- orthorhombic Ag$_{2}$GeS$_{3}$ [Cmc2$_{1}$, orthorhombic], Al substitutional on Ge: r2SCAN with HSE06 band edges (0/1+) CTL above the VBM 0.06 eV, (0/1+) CTL below the CBM 1.58 eV, (1−/0) CTL above the VBM 0.12 eV, (1−/0) CTL below the CBM 1.52 eV
- monoclinic Ag$_{2}$Al$_{2}$S$_{3}$Se [C2, monoclinic], antisite Se on the Al sublattice: r2SCAN with HSE06 band edges (0/1+) CTL above the VBM 0.94 eV, (0/1+) CTL below the CBM 1.98 eV, (1−/0) CTL above the VBM 1.40 eV, (1−/0) CTL below the CBM 1.52 eV, (2−/1−) CTL above the VBM 2.67 eV, (2−/1−) CTL below the CBM 0.25 eV
- double perovskite calcium orthotellurate, native Ca interstitial: HSE06 (remark: further charges may be stable) (0/2+) CTL above the VBM 3.72 eV, (0/2+) CTL below the CBM 1.73 eV
- o-hafnium oxide [Pca2$_{1}$, orthorhombic], vacancy–Y defect pair ($\mathrm{V_{O}}$–$\mathrm{Y_{Hf}}$): PBE0 (1+/2+) CTL above the VBM 0.73 eV, (0/1+) CTL above the VBM 4.26 eV, (1−/0) CTL above the VBM 4.81 eV, (3−/1−) CTL above the VBM 5.88 eV
- cubic polonium dioxide [Fm$\bar{3}$m, cubic], O vacancy: DD-RSH-CAM (0/2+) CTL above the VBM 2.35 eV, (0/2+) CTL below the CBM 0.48 eV
- monoclinic magnesium tungstate, Al substitutional on Mg: r2SCAN with HSE06 band edges (remark: further charges may be stable) (0/1+) CTL above the VBM 3.98 eV, (0/1+) CTL below the CBM 0.87 eV
- SbSiTe₃ [R-3], point defect V(Sb): r2SCAN+rVV10 with HSE06 band edges (remark: From another starting structure this defect rearranged the whole cell, so a lower form exists, its energies are upper limits, and its levels may be wrong) (1−/0) CTL above the VBM 0.01 eV, (1−/0) CTL below the CBM 0.91 eV, (2−/1−) CTL above the VBM 0.05 eV, (2−/1−) CTL below the CBM 0.87 eV, (3−/2−) CTL above the VBM 0.11 eV, (3−/2−) CTL below the CBM 0.81 eV
- YAG (YAG) [Ia$\bar{3}$d, cubic], Mo substitutional on Al, site 16a: 0 0 0: HSE06 (2+/3+) CTL above the VBM 1.50 eV, (2+/3+) CTL below the CBM 4.81 eV, (1+/2+) CTL above the VBM 2.45 eV, (1+/2+) CTL below the CBM 3.86 eV, (0/1+) CTL above the VBM 3.50 eV, (0/1+) CTL below the CBM 2.80 eV
- rocksalt potassium hydride, Ca substitutional on K: r2SCAN with HSE06 band edges (0/1+) CTL above the VBM 4.36 eV, (0/1+) CTL below the CBM 0.14 eV
- monoclinic O$_{9}$P$_{2}$Te$_{2}$ [Cc, monoclinic], N substitutional on O, site 4a: 0.48 0.11 0.39: HSE06 (1−/0) CTL above the VBM 1.79 eV, (1−/0) CTL below the CBM 3.28 eV
- monoclinic B$_{6}$F$_{2}$O$_{11}$Sr$_{3}$ [P2$_{1}$, monoclinic], native O interstitial: r2SCAN with HSE06 band edges (2−/1−) CTL above the VBM 2.79 eV, (2−/1−) CTL below the CBM 4.45 eV
- monoclinic S$_{3}$SeSi$_{2}$ [Cm, monoclinic], F substitutional on S, site 2a: 0.12 0 0.91: HSE06 (0/1+) CTL above the VBM 1.41 eV, (0/1+) CTL below the CBM 2.08 eV, (1−/0) CTL above the VBM 2.39 eV, (1−/0) CTL below the CBM 1.10 eV
- diamond (carbon), B-vacancy complex ($\mathrm{V_{C}}$–$\mathrm{B_{C}}$): HSE06 (0/1+) CTL above the VBM 0.87 eV, (0/1+) CTL below the CBM 4.43 eV, (1−/0) CTL above the VBM 1.83 eV, (1−/0) CTL below the CBM 3.47 eV, (2−/1−) CTL above the VBM 4.31 eV, (2−/1−) CTL below the CBM 1.00 eV
- beta-gallium oxide [C2/m, monoclinic], Si–F defect pair ($\mathrm{Si_{Ga}}$–$\mathrm{F_{O}}$): HSE06 (remark: F_O–Si_Ga(0) has rearranged away from the named sites; at or just beyond a band edge in HSE06) (0/2+) CTL above the VBM 4.33 eV, (0/2+) CTL below the CBM -0.15 eV
- monoclinic calcium peroxide [C2/c, monoclinic], C substitutional on O: DD-RSH-CAM (0/2+) CTL above the VBM 2.66 eV, (0/2+) CTL below the CBM 4.91 eV
- monoclinic aluminum niobate, Cl substitutional on O, 4i site at (0.37, 0, 0.81): r2SCAN with HSE06 band edges (remark: further charges may be stable) (0/1+) CTL above the VBM 3.58 eV, (0/1+) CTL below the CBM 1.09 eV
- Sr6Y2Ga4O15 [C2], Y on Ga's site, site 4c at 0.01 0.51 0.23: HSE06 (remark: further charges may be stable) (0/2+) CTL above the VBM 1.05 eV, (0/2+) CTL below the CBM 4.18 eV, (2−/0) CTL above the VBM 4.73 eV, (2−/0) CTL below the CBM 0.50 eV
- RbPaS3 [Pm-3m], interstitial Pa: HSE06 (remark: further charges may be stable) (3+/4+) CTL above the VBM 1.00 eV, (3+/4+) CTL below the CBM 1.13 eV, (2+/3+) CTL above the VBM 1.38 eV, (2+/3+) CTL below the CBM 0.75 eV, (0/2+) CTL above the VBM 1.54 eV, (0/2+) CTL below the CBM 0.58 eV
- trigonal CuS$_{2}$Sc [P3m1, trigonal], Mg substitutional on Sc: HSE06 (1−/0) CTL above the VBM 0.03 eV, (1−/0) CTL below the CBM 1.86 eV
- lithium niobate-type zinc metagermanate, F substitutional on O: r2SCAN with HSE06 band edges (0/1+) CTL above the VBM 3.67 eV, (0/1+) CTL below the CBM 0.01 eV
- orthorhombic AgBaSe$_{3}$Y [Cmcm, orthorhombic], Ag vacancy: HSE06 (1−/0) CTL above the VBM 0.03 eV, (1−/0) CTL below the CBM 2.04 eV
- B3 beryllium selenide, As substitutional on Se: HSE06 (remark: further charges may be stable) (1−/0) CTL above the VBM 1.00 eV, (1−/0) CTL below the CBM 2.50 eV
- orthorhombic aluminum tetraoxycarbide [Cmc2$_{1}$, orthorhombic], antisite C on the O sublattice, site 4a: 0 0.2 0.84: HSE06 (2−/1−) CTL above the VBM 4.47 eV, (2−/1−) CTL below the CBM 0.71 eV
- cubic tin disulfide [Fd$\bar{3}$m, cubic], native Sn interstitial: r2SCAN with HSE06 band edges (remark: further charges may be stable) (2+/4+) CTL above the VBM 0.75 eV, (2+/4+) CTL below the CBM 1.33 eV
- AgHg2AlS4 [I-42m], Nd on Hg's site: r2SCAN with HSE06 band edges (remark: 4f levels left out) (0/1+) CTL above the VBM 1.56 eV, (0/1+) CTL below the CBM 0.01 eV
- monoclinic AgIrO$_{8}$S$_{2}$ [C2/m, monoclinic], Ag vacancy: r2SCAN with HSE06 band edges (remark: further charges may be stable) (1−/0) CTL above the VBM 0.90 eV, (1−/0) CTL below the CBM 2.72 eV
- hexagonal BaHfO$_{9}$Si$_{3}$ [P$\bar{6}$c2, hexagonal], K substitutional on Ba: r2SCAN with HSE06 band edges (remark: further charges may be stable) (1−/0) CTL above the VBM 1.33 eV, (1−/0) CTL below the CBM 5.15 eV
- orthorhombic Al$_{4}$O$_{7}$Sn [Pmn2$_{1}$, orthorhombic], Cl substitutional on O, Wyckoff 4b, (x, y, z) = (0.15, 0.2, 0.66): r2SCAN with HSE06 band edges (remark: further charges may be stable) (0/1+) CTL above the VBM 3.77 eV, (0/1+) CTL below the CBM 0.90 eV
- Dy₃AgGeS₇ [P6₃], point defect Hᵢ: HSE06 (remark: 4f levels left out) (1−/1+) CTL above the VBM 1.60 eV, (1−/1+) CTL below the CBM 1.33 eV
- Ti2RhIrAs2 [Pm], Te on As's site, site 1a at 0.37 0 0.12: HSE06 (remark: further charges may be stable) (0/1+) CTL above the VBM 1.61 eV, (0/1+) CTL below the CBM 0.11 eV
- Zn2VN3 [Cmc21], Zn on V's site: r2SCAN with HSE06 band edges (2+/3+) CTL above the VBM 0.58 eV, (2+/3+) CTL below the CBM 1.76 eV, (1+/2+) CTL above the VBM 1.00 eV, (1+/2+) CTL below the CBM 1.34 eV, (3−/2−) CTL above the VBM 1.96 eV, (3−/2−) CTL below the CBM 0.39 eV
- α-strontium cyanamide, Ba substitutional on Sr: r2SCAN with HSE06 band edges (2−/0) CTL above the VBM 4.80 eV, (2−/0) CTL below the CBM 0.04 eV